Relaxed structures from a DFT study of these cases:
- a 2-atom Ni cluster on TiN(111), with a full layer of F in the places of the next N
- a single Ni adatom on TiN(111), with a full layer of F in the places of the next N
- a 3-atom Ni cluster on TiN(111), with a full layer of F in the places of the next N
- a 4-atom Ni cluster on TiN(111), with a full layer of F in the places of the next N
- a 5-atom Ni cluster on TiN(111), with a full layer of F in the places of the next N
- a 6-atom Ni cluster on TiN(111), with a full layer of F in the places of the next N

They can include metastable forms and reference structures, such as a clean host or a free molecule. Learned potentials proposed many of the starting structures, and made any amorphous part.

A slab (F12N36Ni6O12Ti48, net moment 6.7 μB), relaxed in r2SCAN+rVV10 with the first 48 atoms held:
114
Lattice="10.3475 0 0 -5.1737 8.9612 0 0 0 27.9" pbc="T T F"
O 1.725 0 2
O 6.898 0 2
O -0.862 1.494 2
O 4.311 1.494 2
O 1.725 2.987 2
O 6.898 2.987 2
O -0.862 4.481 2
O 4.311 4.481 2
O -3.449 5.974 2
O 1.725 5.974 2
O -0.862 7.468 2
O 4.311 7.468 2
Ti 3.449 0 2.95
Ti 8.623 0 2.95
Ti 0.862 1.494 2.95
Ti 6.036 1.494 2.95
Ti -1.725 2.987 2.95
Ti 3.449 2.987 2.95
Ti 0.862 4.481 2.95
Ti 6.036 4.481 2.95
Ti -1.725 5.974 2.95
Ti 3.449 5.974 2.95
Ti -4.312 7.468 2.95
Ti 0.862 7.468 2.95
N 0 0 4.17
N 5.174 0 4.17
N 2.587 1.494 4.17
N 7.761 1.494 4.17
N 0 2.987 4.17
N 5.174 2.987 4.17
N -2.587 4.481 4.17
N 2.587 4.481 4.17
N 0 5.974 4.17
N 5.174 5.974 4.17
N -2.587 7.468 4.17
N 2.587 7.468 4.17
Ti 1.725 0 5.389
Ti 6.898 0 5.389
Ti -0.862 1.494 5.389
Ti 4.311 1.494 5.389
Ti 1.725 2.987 5.389
Ti 6.898 2.987 5.389
Ti -0.862 4.481 5.389
Ti 4.311 4.481 5.389
Ti -3.449 5.974 5.389
Ti 1.725 5.974 5.389
Ti -0.862 7.468 5.389
Ti 4.311 7.468 5.389
N 3.449 0 6.621
N 8.621 0.005 6.624
N 0.865 1.498 6.635
N 6.04 1.493 6.625
N -1.724 2.987 6.62
N 3.447 2.994 6.628
N 0.87 4.482 6.626
N 6.037 4.483 6.636
N -1.727 5.979 6.625
N 3.448 5.972 6.621
N -4.306 7.468 6.624
N 0.864 7.471 6.637
Ti 5.162 0.009 7.874
Ti 2.604 1.492 7.868
Ti 7.765 1.504 7.863
Ti -0.007 2.999 7.871
Ti 5.169 2.975 7.869
Ti -2.574 4.475 7.872
Ti 2.591 4.489 7.878
Ti -0.007 5.963 7.861
Ti 5.162 5.985 7.865
Ti -2.583 7.477 7.871
Ti 2.6 7.462 7.87
Ti 5.171 8.951 7.866
N 4.315 1.485 9.013
N -0.872 4.477 9.013
N 4.317 7.478 9.003
N 6.899 0.01 9.116
N 9.468 1.498 9.096
N 1.735 3.005 9.134
N 6.907 2.974 9.101
N 4.297 4.482 9.115
N -3.437 5.983 9.114
N 1.738 5.965 9.11
N -0.879 7.476 9.104
N -3.438 8.95 9.101
Ti 3.48 0.053 10.177
Ti 0.843 1.475 10.159
Ti 5.967 1.508 10.184
Ti 3.514 2.919 10.184
Ti -1.701 3.043 10.175
Ti 0.768 4.51 10.18
Ti 6.039 4.473 10.172
Ti -1.669 5.922 10.186
Ti 3.502 6.062 10.164
Ti 0.854 7.454 10.175
Ti 5.962 7.481 10.18
Ti 3.5 8.906 10.18
F 7.76 1.494 11.358
F 0.009 2.962 11.441
F 2.606 4.521 11.355
F -2.582 7.472 11.362
F 0.017 0.028 11.481
F 2.519 1.467 11.543
F 7.739 4.495 11.462
F 5.194 5.958 11.457
F 2.563 7.475 11.456
F 0.016 8.94 11.467
F 5.25 3.008 11.589
F -0.006 6.001 11.615
Ni 2.481 2.066 13.533
Ni 2.632 4.475 13.462
Ni 4.497 3.163 13.573
Ni 0.594 5.519 13.595
Ni 0.903 3.449 14.543
Ni 3.102 3.246 15.366

A slab (F12N36Ni6O12Ti48, net moment 5.1 μB), relaxed in r2SCAN+rVV10 with the first 48 atoms held:
114
Lattice="10.3475 0 0 -5.1737 8.9612 0 0 0 27.9" pbc="T T F"
O 1.725 0 2
O 6.898 0 2
O -0.862 1.494 2
O 4.311 1.494 2
O 1.725 2.987 2
O 6.898 2.987 2
O -0.862 4.481 2
O 4.311 4.481 2
O -3.449 5.974 2
O 1.725 5.974 2
O -0.862 7.468 2
O 4.311 7.468 2
Ti 3.449 0 2.95
Ti 8.623 0 2.95
Ti 0.862 1.494 2.95
Ti 6.036 1.494 2.95
Ti -1.725 2.987 2.95
Ti 3.449 2.987 2.95
Ti 0.862 4.481 2.95
Ti 6.036 4.481 2.95
Ti -1.725 5.974 2.95
Ti 3.449 5.974 2.95
Ti -4.312 7.468 2.95
Ti 0.862 7.468 2.95
N 0 0 4.17
N 5.174 0 4.17
N 2.587 1.494 4.17
N 7.761 1.494 4.17
N 0 2.987 4.17
N 5.174 2.987 4.17
N -2.587 4.481 4.17
N 2.587 4.481 4.17
N 0 5.974 4.17
N 5.174 5.974 4.17
N -2.587 7.468 4.17
N 2.587 7.468 4.17
Ti 1.725 0 5.389
Ti 6.898 0 5.389
Ti -0.862 1.494 5.389
Ti 4.311 1.494 5.389
Ti 1.725 2.987 5.389
Ti 6.898 2.987 5.389
Ti -0.862 4.481 5.389
Ti 4.311 4.481 5.389
Ti -3.449 5.974 5.389
Ti 1.725 5.974 5.389
Ti -0.862 7.468 5.389
Ti 4.311 7.468 5.389
N 3.456 0.007 6.622
N 8.624 0.008 6.622
N 0.865 1.497 6.616
N 6.025 1.495 6.625
N 3.454 2.985 6.626
N 8.611 2.992 6.62
N 0.867 4.471 6.61
N 6.036 4.483 6.629
N -1.73 5.976 6.63
N 3.466 5.968 6.614
N -4.304 7.472 6.624
N 0.862 7.472 6.612
Ti -0.016 2.987 7.845
Ti 0.016 5.963 7.838
Ti 2.595 7.455 7.832
Ti 0.004 0.011 7.869
Ti 2.581 1.472 7.873
Ti 7.743 1.506 7.859
Ti 5.189 2.995 7.88
Ti 2.585 4.492 7.856
Ti 7.743 4.48 7.894
Ti 5.196 5.979 7.871
Ti -2.579 7.489 7.862
Ti -0.001 8.947 7.877
N 1.735 5.949 9.002
N 1.748 0.011 9.079
N 6.88 0.015 9.084
N -0.851 1.496 9.074
N 4.311 1.487 9.092
N 1.713 2.991 9.072
N 6.876 3.004 9.11
N -0.863 4.467 9.058
N 4.332 4.495 9.119
N 6.881 5.947 9.14
N -0.863 7.499 9.107
N 4.321 7.473 9.055
Ti 8.613 0.005 10.135
Ti -1.678 5.972 10.129
Ti 3.415 6.003 10.136
Ti 0.916 7.388 10.116
Ti -4.312 7.512 10.146
Ti 0.922 1.485 10.223
Ti 3.436 2.964 10.205
Ti 8.615 2.96 10.155
Ti 0.86 4.507 10.153
Ti 3.402 0.105 10.299
Ti 5.996 1.562 10.251
Ti 5.999 4.394 10.405
F 7.792 1.46 11.415
F -0.035 3.009 11.359
F -2.355 4.505 11.372
F 2.546 4.599 11.386
F 0.014 5.985 11.412
F 5.082 6.156 11.353
F 2.594 7.481 11.396
F 0.217 8.77 11.408
F 5.089 8.954 11.412
F -2.662 7.26 11.501
Ni 2.611 1.694 12.085
Ni 4.798 2.71 12.133
F 5.879 4.158 12.428
Ni 4.528 0.619 13.085
Ni -2.574 8.406 13.166
F 1.681 2.552 13.63
Ni 2.822 1.311 14.431
Ni -1.183 8.421 14.964

A slab (F12N36Ni6O12Ti48, net moment 6.6 μB), relaxed in r2SCAN+rVV10 with the first 48 atoms held:
114
Lattice="10.3475 0 0 -5.1737 8.9612 0 0 0 27.9" pbc="T T F"
O 1.725 0 2
O 6.898 0 2
O -0.862 1.494 2
O 4.311 1.494 2
O 1.725 2.987 2
O 6.898 2.987 2
O -0.862 4.481 2
O 4.311 4.481 2
O -3.449 5.974 2
O 1.725 5.974 2
O -0.862 7.468 2
O 4.311 7.468 2
Ti 3.449 0 2.95
Ti 8.623 0 2.95
Ti 0.862 1.494 2.95
Ti 6.036 1.494 2.95
Ti -1.725 2.987 2.95
Ti 3.449 2.987 2.95
Ti 0.862 4.481 2.95
Ti 6.036 4.481 2.95
Ti -1.725 5.974 2.95
Ti 3.449 5.974 2.95
Ti -4.312 7.468 2.95
Ti 0.862 7.468 2.95
N 0 0 4.17
N 5.174 0 4.17
N 2.587 1.494 4.17
N 7.761 1.494 4.17
N 0 2.987 4.17
N 5.174 2.987 4.17
N -2.587 4.481 4.17
N 2.587 4.481 4.17
N 0 5.974 4.17
N 5.174 5.974 4.17
N -2.587 7.468 4.17
N 2.587 7.468 4.17
Ti 1.725 0 5.389
Ti 6.898 0 5.389
Ti -0.862 1.494 5.389
Ti 4.311 1.494 5.389
Ti 1.725 2.987 5.389
Ti 6.898 2.987 5.389
Ti -0.862 4.481 5.389
Ti 4.311 4.481 5.389
Ti -3.449 5.974 5.389
Ti 1.725 5.974 5.389
Ti -0.862 7.468 5.389
Ti 4.311 7.468 5.389
N 3.45 0.001 6.624
N 8.622 -0.001 6.634
N 0.861 1.498 6.624
N 6.035 1.492 6.624
N -1.721 2.986 6.624
N 3.45 2.987 6.634
N 0.86 4.478 6.625
N 6.034 4.484 6.624
N -1.725 5.975 6.634
N 3.453 5.975 6.624
N 0.861 7.469 6.624
N 6.035 7.464 6.624
Ti 0.014 0.001 7.859
Ti 5.173 0 7.856
Ti 2.579 1.486 7.879
Ti 7.757 1.504 7.877
Ti -0.001 2.986 7.88
Ti 5.185 2.989 7.879
Ti 2.58 4.493 7.859
Ti 7.754 4.468 7.859
Ti 0.01 5.973 7.878
Ti 5.173 5.973 7.878
Ti -2.592 7.478 7.88
Ti 2.581 7.457 7.878
N 1.728 0.003 9.029
N 6.899 2.984 9.029
N 1.721 5.976 9.03
N -0.86 1.509 9.102
N 4.319 1.486 9.099
N 1.709 2.98 9.106
N -0.851 4.47 9.104
N 4.324 4.489 9.102
N 6.885 5.98 9.104
N -0.859 7.479 9.097
N 4.313 7.454 9.102
N 1.712 8.958 9.098
Ti 3.399 0.005 10.176
Ti 8.621 0.003 10.162
Ti 0.883 1.438 10.181
Ti 6.066 1.535 10.176
Ti 3.45 2.987 10.166
Ti 8.565 2.99 10.177
Ti 6.071 4.43 10.177
Ti 0.895 4.527 10.177
Ti -1.721 5.978 10.164
Ti 3.389 5.967 10.172
Ti 0.881 7.421 10.176
Ti -4.287 7.526 10.175
F 5.174 5.974 11.336
F 5.175 0 11.371
F -0.003 2.987 11.381
F 5.152 2.977 11.448
F -2.567 7.454 11.447
F 2.591 7.491 11.445
F 2.592 1.519 11.456
F 7.781 1.477 11.462
F -0.019 5.963 11.463
F -2.563 4.499 11.57
F 2.59 4.464 11.564
F 5.128 8.956 11.567
Ni 3.191 4.86 13.539
Ni 5.024 8.193 13.537
Ni 7.349 4.745 13.569
Ni 5.24 4.568 14.42
Ni 6.371 6.617 14.417
Ni 4.072 6.546 14.702

A slab (F12N36Ni6O12Ti48, net moment 6.6 μB), relaxed in r2SCAN+rVV10 with the first 48 atoms held:
114
Lattice="10.3475 0 0 -5.1737 8.9612 0 0 0 27.9" pbc="T T F"
O 1.725 0 2
O 6.898 0 2
O -0.862 1.494 2
O 4.311 1.494 2
O 1.725 2.987 2
O 6.898 2.987 2
O -0.862 4.481 2
O 4.311 4.481 2
O -3.449 5.974 2
O 1.725 5.974 2
O -0.862 7.468 2
O 4.311 7.468 2
Ti 3.449 0 2.95
Ti 8.623 0 2.95
Ti 0.862 1.494 2.95
Ti 6.036 1.494 2.95
Ti -1.725 2.987 2.95
Ti 3.449 2.987 2.95
Ti 0.862 4.481 2.95
Ti 6.036 4.481 2.95
Ti -1.725 5.974 2.95
Ti 3.449 5.974 2.95
Ti -4.312 7.468 2.95
Ti 0.862 7.468 2.95
N 0 0 4.17
N 5.174 0 4.17
N 2.587 1.494 4.17
N 7.761 1.494 4.17
N 0 2.987 4.17
N 5.174 2.987 4.17
N -2.587 4.481 4.17
N 2.587 4.481 4.17
N 0 5.974 4.17
N 5.174 5.974 4.17
N -2.587 7.468 4.17
N 2.587 7.468 4.17
Ti 1.725 0 5.389
Ti 6.898 0 5.389
Ti -0.862 1.494 5.389
Ti 4.311 1.494 5.389
Ti 1.725 2.987 5.389
Ti 6.898 2.987 5.389
Ti -0.862 4.481 5.389
Ti 4.311 4.481 5.389
Ti -3.449 5.974 5.389
Ti 1.725 5.974 5.389
Ti -0.862 7.468 5.389
Ti 4.311 7.468 5.389
N 3.45 0.001 6.632
N 8.626 0 6.624
N 0.861 1.49 6.624
N 6.036 1.495 6.624
N -1.725 2.988 6.633
N 3.451 2.986 6.623
N 0.861 4.484 6.624
N 6.035 4.48 6.623
N -1.722 5.974 6.624
N 3.449 5.974 6.632
N -4.314 7.471 6.624
N 0.861 7.466 6.623
Ti 0 0.001 7.879
Ti 2.58 1.501 7.877
Ti 7.758 1.484 7.877
Ti 0.011 2.986 7.864
Ti 5.174 2.988 7.861
Ti -2.592 4.49 7.878
Ti 2.581 4.471 7.877
Ti 0 5.975 7.878
Ti 5.184 5.975 7.876
Ti -2.592 7.458 7.863
Ti 2.581 7.477 7.864
Ti 0.011 8.96 7.879
N 6.899 0.003 9.041
N 1.727 2.984 9.04
N 6.895 5.973 9.039
N 1.712 0.004 9.1
N 4.318 1.5 9.096
N 9.488 1.481 9.101
N 6.89 2.991 9.095
N -0.862 4.492 9.102
N 4.315 4.47 9.092
N 1.715 5.972 9.099
N -0.854 7.461 9.098
N 4.319 7.476 9.101
Ti 3.45 0.004 10.165
Ti 8.576 0.003 10.176
Ti 0.885 1.533 10.174
Ti 6.063 1.462 10.175
Ti 3.408 2.985 10.174
Ti 8.617 2.983 10.166
Ti 0.89 4.44 10.166
Ti 6.051 4.519 10.174
Ti -1.776 5.979 10.173
Ti 3.455 5.965 10.162
Ti -4.289 7.427 10.171
Ti 0.884 7.511 10.171
F -0.002 5.973 11.344
F 5.155 0.014 11.444
F 5.173 2.987 11.379
F 2.602 4.492 11.448
F 7.76 4.46 11.442
F -5.172 8.959 11.391
F 2.588 1.474 11.457
F 7.777 1.505 11.461
F 5.156 5.984 11.458
F -0.011 2.989 11.556
F 2.606 7.437 11.553
F -2.591 7.495 11.561
Ni 0.025 3.723 13.532
Ni 1.998 7.021 13.523
Ni -2.182 7.269 13.564
Ni -1.255 5.359 14.397
Ni -0.056 7.37 14.382
Ni 1.043 5.354 14.66

A slab (F12N36Ni6O12Ti48, net moment 7.6 μB), relaxed in r2SCAN+rVV10 with the first 48 atoms held:
114
Lattice="10.3475 0 0 -5.1737 8.9612 0 0 0 27.9" pbc="T T F"
O 1.725 0 2
O 6.898 0 2
O -0.862 1.494 2
O 4.311 1.494 2
O 1.725 2.987 2
O 6.898 2.987 2
O -0.862 4.481 2
O 4.311 4.481 2
O -3.449 5.974 2
O 1.725 5.974 2
O -0.862 7.468 2
O 4.311 7.468 2
Ti 3.449 0 2.95
Ti 8.623 0 2.95
Ti 0.862 1.494 2.95
Ti 6.036 1.494 2.95
Ti -1.725 2.987 2.95
Ti 3.449 2.987 2.95
Ti 0.862 4.481 2.95
Ti 6.036 4.481 2.95
Ti -1.725 5.974 2.95
Ti 3.449 5.974 2.95
Ti -4.312 7.468 2.95
Ti 0.862 7.468 2.95
N 0 0 4.17
N 5.174 0 4.17
N 2.587 1.494 4.17
N 7.761 1.494 4.17
N 0 2.987 4.17
N 5.174 2.987 4.17
N -2.587 4.481 4.17
N 2.587 4.481 4.17
N 0 5.974 4.17
N 5.174 5.974 4.17
N -2.587 7.468 4.17
N 2.587 7.468 4.17
Ti 1.725 0 5.389
Ti 6.898 0 5.389
Ti -0.862 1.494 5.389
Ti 4.311 1.494 5.389
Ti 1.725 2.987 5.389
Ti 6.898 2.987 5.389
Ti -0.862 4.481 5.389
Ti 4.311 4.481 5.389
Ti -3.449 5.974 5.389
Ti 1.725 5.974 5.389
Ti -0.862 7.468 5.389
Ti 4.311 7.468 5.389
N 3.451 -0.001 6.623
N 8.622 0.001 6.634
N 0.861 1.496 6.622
N 6.034 1.492 6.624
N -1.722 2.988 6.624
N 3.451 2.987 6.634
N 0.862 4.478 6.624
N 6.034 4.484 6.626
N -1.725 5.973 6.634
N 3.454 5.975 6.625
N 0.861 7.47 6.622
N 6.033 7.463 6.625
Ti 0.011 0 7.87
Ti 5.172 0 7.866
Ti 2.582 1.483 7.873
Ti 7.755 1.505 7.874
Ti 0.001 2.988 7.868
Ti 5.186 2.99 7.876
Ti 2.585 4.491 7.873
Ti 7.752 4.471 7.875
Ti 0.012 5.974 7.872
Ti 5.175 5.97 7.876
Ti -2.594 7.474 7.875
Ti 2.581 7.459 7.872
N 1.728 0.006 9.027
N 6.9 2.985 9.037
N 1.718 5.975 9.027
N 6.886 0 9.096
N -0.855 1.504 9.096
N 4.317 1.484 9.102
N 1.71 2.986 9.095
N -0.856 4.471 9.101
N 4.323 4.492 9.116
N 6.883 5.971 9.116
N -0.854 7.481 9.095
N 4.318 7.455 9.105
Ti 8.624 0.003 10.17
Ti 0.887 1.444 10.179
Ti 6.068 1.526 10.172
Ti 3.433 2.986 10.163
Ti 8.579 2.976 10.172
Ti 6.069 4.426 10.182
Ti 0.892 4.526 10.177
Ti -1.713 5.987 10.163
Ti 3.373 5.976 10.171
Ti 0.891 7.422 10.178
Ti -4.277 7.536 10.171
Ti -1.777 8.959 10.178
F 5.175 0.001 11.372
F -0.001 2.987 11.371
F 5.151 6.016 11.425
F 2.598 1.511 11.451
F 7.769 1.48 11.454
F 5.126 2.939 11.514
F -2.52 4.498 11.516
F 2.599 4.464 11.455
F -0.02 5.973 11.452
F -2.579 7.449 11.453
F 2.6 7.482 11.453
F 5.155 8.957 11.456
Ni 5.316 3.341 13.628
Ni 7.384 4.533 13.628
Ni 5.319 5.729 13.554
Ni 4.615 4.592 15.379
Ni 6.657 5.768 15.379
Ni 6.652 3.413 15.453

A slab (F12N36Ni6O12Ti48, net moment 8.3 μB), relaxed in r2SCAN+rVV10 with the first 48 atoms held:
114
Lattice="10.3475 0 0 -5.1737 8.9612 0 0 0 27.9" pbc="T T F"
O 1.725 0 2
O 6.898 0 2
O -0.862 1.494 2
O 4.311 1.494 2
O 1.725 2.987 2
O 6.898 2.987 2
O -0.862 4.481 2
O 4.311 4.481 2
O -3.449 5.974 2
O 1.725 5.974 2
O -0.862 7.468 2
O 4.311 7.468 2
Ti 3.449 0 2.95
Ti 8.623 0 2.95
Ti 0.862 1.494 2.95
Ti 6.036 1.494 2.95
Ti -1.725 2.987 2.95
Ti 3.449 2.987 2.95
Ti 0.862 4.481 2.95
Ti 6.036 4.481 2.95
Ti -1.725 5.974 2.95
Ti 3.449 5.974 2.95
Ti -4.312 7.468 2.95
Ti 0.862 7.468 2.95
N 0 0 4.17
N 5.174 0 4.17
N 2.587 1.494 4.17
N 7.761 1.494 4.17
N 0 2.987 4.17
N 5.174 2.987 4.17
N -2.587 4.481 4.17
N 2.587 4.481 4.17
N 0 5.974 4.17
N 5.174 5.974 4.17
N -2.587 7.468 4.17
N 2.587 7.468 4.17
Ti 1.725 0 5.389
Ti 6.898 0 5.389
Ti -0.862 1.494 5.389
Ti 4.311 1.494 5.389
Ti 1.725 2.987 5.389
Ti 6.898 2.987 5.389
Ti -0.862 4.481 5.389
Ti 4.311 4.481 5.389
Ti -3.449 5.974 5.389
Ti 1.725 5.974 5.389
Ti -0.862 7.468 5.389
Ti 4.311 7.468 5.389
N 8.621 0.002 6.625
N 0.862 1.493 6.634
N 6.039 1.493 6.624
N 3.448 2.99 6.624
N 8.622 2.984 6.623
N 0.866 4.481 6.624
N 6.035 4.482 6.634
N -1.727 5.977 6.623
N 3.448 5.972 6.624
N -4.309 7.467 6.625
N 0.863 7.468 6.634
N -1.727 8.959 6.623
Ti 5.167 0.01 7.872
Ti 2.599 1.492 7.872
Ti 7.762 1.493 7.87
Ti -0.007 2.996 7.873
Ti 5.167 2.978 7.873
Ti -2.575 4.48 7.872
Ti 2.588 4.482 7.87
Ti -0.006 5.964 7.872
Ti 5.166 5.986 7.875
Ti -2.588 7.468 7.872
Ti 2.6 7.467 7.876
Ti 5.166 8.949 7.876
N 4.311 1.493 9.033
N -0.863 4.48 9.032
N 4.311 7.467 9.037
N 6.906 0.008 9.105
N 9.474 1.492 9.101
N 1.733 3.003 9.097
N 6.908 2.971 9.093
N 4.3 4.483 9.102
N -3.447 5.985 9.106
N 1.733 5.966 9.102
N -0.882 7.468 9.092
N -3.446 8.95 9.102
Ti 3.476 0.049 10.178
Ti 0.87 1.507 10.16
Ti 5.979 1.494 10.177
Ti 3.481 2.94 10.177
Ti -1.695 3.034 10.177
Ti 0.805 4.486 10.177
Ti 6.044 4.46 10.159
Ti -1.694 5.927 10.178
Ti 3.473 6.014 10.178
Ti 0.839 7.465 10.16
Ti 5.987 7.471 10.178
Ti 3.477 8.922 10.177
F 7.763 1.492 11.372
F 2.589 4.482 11.372
F -2.589 7.468 11.37
F 0.04 0.069 11.52
F 2.566 1.496 11.451
F 0.012 2.97 11.452
F 5.186 3.004 11.457
F 7.74 4.479 11.451
F 5.214 5.906 11.514
F 0.008 5.993 11.457
F 2.508 7.468 11.499
F 0.009 8.943 11.452
Ni 4.975 6.305 13.61
Ni 4.975 8.619 13.617
Ni 2.971 7.462 13.671
Ni 5.67 7.456 15.516
Ni 3.644 6.335 15.572
Ni 3.645 8.575 15.58

A slab (F12N36Ni6O12Ti48, net moment 5 μB), relaxed in r2SCAN+rVV10 with the first 48 atoms held:
114
Lattice="10.3475 0 0 -5.1737 8.9612 0 0 0 27.9" pbc="T T F"
O 1.725 0 2
O 6.898 0 2
O -0.862 1.494 2
O 4.311 1.494 2
O 1.725 2.987 2
O 6.898 2.987 2
O -0.862 4.481 2
O 4.311 4.481 2
O -3.449 5.974 2
O 1.725 5.974 2
O -0.862 7.468 2
O 4.311 7.468 2
Ti 3.449 0 2.95
Ti 8.623 0 2.95
Ti 0.862 1.494 2.95
Ti 6.036 1.494 2.95
Ti -1.725 2.987 2.95
Ti 3.449 2.987 2.95
Ti 0.862 4.481 2.95
Ti 6.036 4.481 2.95
Ti -1.725 5.974 2.95
Ti 3.449 5.974 2.95
Ti -4.312 7.468 2.95
Ti 0.862 7.468 2.95
N 0 0 4.17
N 5.174 0 4.17
N 2.587 1.494 4.17
N 7.761 1.494 4.17
N 0 2.987 4.17
N 5.174 2.987 4.17
N -2.587 4.481 4.17
N 2.587 4.481 4.17
N 0 5.974 4.17
N 5.174 5.974 4.17
N -2.587 7.468 4.17
N 2.587 7.468 4.17
Ti 1.725 0 5.389
Ti 6.898 0 5.389
Ti -0.862 1.494 5.389
Ti 4.311 1.494 5.389
Ti 1.725 2.987 5.389
Ti 6.898 2.987 5.389
Ti -0.862 4.481 5.389
Ti 4.311 4.481 5.389
Ti -3.449 5.974 5.389
Ti 1.725 5.974 5.389
Ti -0.862 7.468 5.389
Ti 4.311 7.468 5.389
N 3.455 0.005 6.625
N 8.623 0.004 6.624
N 0.864 1.494 6.618
N 6.025 1.493 6.628
N 3.453 2.983 6.627
N 8.609 2.99 6.621
N 0.865 4.47 6.614
N 6.036 4.481 6.628
N -1.731 5.973 6.631
N 3.465 5.966 6.616
N -4.305 7.471 6.626
N 0.859 7.47 6.612
Ti -0.015 2.98 7.843
Ti 0.012 5.967 7.843
Ti 2.591 7.453 7.83
Ti 0.004 0.013 7.877
Ti 2.582 1.475 7.878
Ti 7.746 1.499 7.857
Ti 5.191 3 7.881
Ti 2.584 4.49 7.858
Ti 7.739 4.479 7.898
Ti 5.196 5.972 7.872
Ti -2.578 7.488 7.862
Ti -0.001 8.942 7.884
N 1.734 5.949 9.003
N 1.746 0.011 9.077
N 6.881 0.01 9.082
N -0.851 1.496 9.068
N 4.31 1.484 9.095
N 1.712 2.988 9.069
N 6.877 3.003 9.112
N -0.866 4.465 9.062
N 4.331 4.492 9.113
N 6.878 5.942 9.135
N -0.863 7.5 9.104
N 4.32 7.472 9.058
Ti 8.608 0.009 10.136
Ti -1.689 5.98 10.13
Ti 3.417 5.993 10.137
Ti 0.91 7.385 10.117
Ti -4.303 7.504 10.148
Ti 0.916 1.483 10.222
Ti 8.616 2.948 10.156
Ti 3.437 2.962 10.207
Ti 0.865 4.5 10.153
Ti 3.398 0.095 10.299
Ti 5.995 1.563 10.254
Ti 5.989 4.392 10.417
F 7.789 1.455 11.424
F -0.038 3.007 11.362
F -2.361 4.497 11.361
F 2.542 4.596 11.392
F 0.009 5.975 11.408
F 5.076 6.159 11.356
F 2.595 7.474 11.387
F 0.226 8.767 11.413
F 5.089 8.946 11.408
F -2.675 7.242 11.52
Ni 2.613 1.702 12.08
Ni 4.809 2.716 12.14
F 5.887 4.166 12.441
Ni 4.519 0.616 13.067
Ni -2.593 8.417 13.158
F 1.688 2.572 13.62
Ni 2.823 1.325 14.42
Ni -1.192 8.425 14.952

A slab (F12N36Ni6O12Ti48, net moment 6 μB), relaxed in RPBE with the first 48 atoms held:
114
Lattice="10.3475 0 0 -5.1737 8.9612 0 0 0 27.9" pbc="T T F"
O 1.725 0 2
O 6.898 0 2
O -0.862 1.494 2
O 4.311 1.494 2
O 1.725 2.987 2
O 6.898 2.987 2
O -0.862 4.481 2
O 4.311 4.481 2
O -3.449 5.974 2
O 1.725 5.974 2
O -0.862 7.468 2
O 4.311 7.468 2
Ti 3.449 0 2.95
Ti 8.623 0 2.95
Ti 0.862 1.494 2.95
Ti 6.036 1.494 2.95
Ti -1.725 2.987 2.95
Ti 3.449 2.987 2.95
Ti 0.862 4.481 2.95
Ti 6.036 4.481 2.95
Ti -1.725 5.974 2.95
Ti 3.449 5.974 2.95
Ti -4.312 7.468 2.95
Ti 0.862 7.468 2.95
N 0 0 4.17
N 5.174 0 4.17
N 2.587 1.494 4.17
N 7.761 1.494 4.17
N 0 2.987 4.17
N 5.174 2.987 4.17
N -2.587 4.481 4.17
N 2.587 4.481 4.17
N 0 5.974 4.17
N 5.174 5.974 4.17
N -2.587 7.468 4.17
N 2.587 7.468 4.17
Ti 1.725 0 5.389
Ti 6.898 0 5.389
Ti -0.862 1.494 5.389
Ti 4.311 1.494 5.389
Ti 1.725 2.987 5.389
Ti 6.898 2.987 5.389
Ti -0.862 4.481 5.389
Ti 4.311 4.481 5.389
Ti -3.449 5.974 5.389
Ti 1.725 5.974 5.389
Ti -0.862 7.468 5.389
Ti 4.311 7.468 5.389
N 3.452 0 6.658
N 8.623 0 6.667
N 0.861 1.496 6.658
N 6.034 1.491 6.658
N -1.722 2.988 6.658
N 3.449 2.987 6.667
N 0.861 4.478 6.658
N 6.035 4.483 6.658
N -1.725 5.974 6.667
N 3.452 5.974 6.658
N 0.861 7.471 6.658
N 6.035 7.466 6.658
Ti 0.011 0 7.925
Ti 5.174 0 7.928
Ti 2.58 1.484 7.919
Ti 7.754 1.504 7.919
Ti 0 2.987 7.928
Ti 5.184 2.987 7.925
Ti 2.581 4.49 7.925
Ti 7.755 4.472 7.925
Ti 0.012 5.974 7.918
Ti 5.174 5.974 7.922
Ti -2.592 7.477 7.925
Ti 2.582 7.458 7.925
N 1.724 0 9.114
N 6.898 2.988 9.113
N 1.725 5.974 9.114
N -0.856 1.501 9.176
N 4.318 1.486 9.176
N 1.715 2.989 9.175
N -0.859 4.471 9.176
N 4.316 4.488 9.176
N 6.889 5.974 9.176
N -0.859 7.477 9.175
N 4.316 7.46 9.176
N 1.714 8.96 9.175
Ti 3.398 0.005 10.275
Ti 8.621 0.004 10.27
Ti 0.892 1.452 10.275
Ti 6.067 1.536 10.275
Ti 3.447 2.985 10.27
Ti 8.571 2.982 10.275
Ti 6.06 4.439 10.275
Ti 0.884 4.526 10.274
Ti -1.721 5.974 10.269
Ti 3.402 5.974 10.274
Ti 0.884 7.422 10.274
Ti -4.288 7.508 10.274
F 5.174 0 11.522
F 0 2.988 11.523
F 5.173 5.974 11.516
F 10.333 0.004 11.593
F 2.593 1.505 11.605
F 7.768 1.483 11.606
F 5.159 2.984 11.594
F -2.576 4.492 11.594
F 2.589 4.468 11.597
F -0.011 5.974 11.605
F -2.577 7.457 11.594
F 2.591 7.481 11.596
Ni 2.844 5.868 15.424
Ni 6.749 6.122 15.641
Ni 4.661 7.185 15.717
Ni -3.762 8.377 15.773
Ni 6.84 3.869 15.876
Ni 4.799 4.848 15.92
